Computed values

1. Co2Pd6Ni [Fmmm, no. 69], ε_biax = +0.75% in the (001) plane: PBEsol+DMFT largest local d moment surviving at long times in the paramagnet 1.900 Bohr magnetons, max. instantaneous d moment 2.008 Bohr magnetons